Q: What does r²SCAN+rVV10 give for CsGdMgS3 (space group Cmcm)?
A: The quadrupole coupling size (Gd) is 295 MHz, the highest NQR line (Gd) is 155 MHz, the field gradient Vzz (Mg) is -1.56 ×10²¹ V/m², the field gradient's asymmetry (Mg) is 0.37, the quadrupole coupling size (Mg) is 7.50 MHz and the highest NQR line (Mg) is 2.19 MHz.